Task: estimate the PBE result for the (110) tetragonal YInN2 surface (space group P4/mmm) (11.9 Å thick layer).
Answer: N(E) within ~0.2 eV of EF 0.043 states/eV per atom

Task: estimate the revPBE result for the (100) monoclinic Fe4Ni surface (space group C2/m) (11.5 Å thick layer).
Answer: N(E) within ~0.2 eV of EF 0.944 states/eV per atom, spin polarization around the Fermi energy -57.13 % and largest local magnetic moment (spin contribution) 2.931 Bohr magnetons

Task: estimate the LDA result for orthorhombic Fe3Co (space group Immm).
Answer: N(E) within ~0.2 eV of EF 0.482 states/eV per atom, average vF 4.624 10⁵ m/s, spin polarization around the Fermi energy -23.46 % and largest local magnetic moment (spin contribution) 2.650 Bohr magnetons

Task: estimate the PBE result for tetragonal NiCuAl2 (space group P4/mmm).
Answer: N(E) within ~0.2 eV of EF 0.224 states/eV per atom and average vF 8.809 10⁵ m/s